Within PBEsol, a single Au adatom at an A step (with a square microfacet) of Re(0001) is found to have an energy at the step's foot relative to the terrace of -0.755 eV.